Calculated properties

We ran r²SCAN on Ag2MgGeSe4 in I-4 and found that its calculated electronic band gap is 1.00 eV.
We ran r²SCAN+rVV10 on the (01-12) surface of YZr2N3 in P-3m1 and found that its E<sub>vac</sub> − E<sub>F</sub> is 1.90 eV.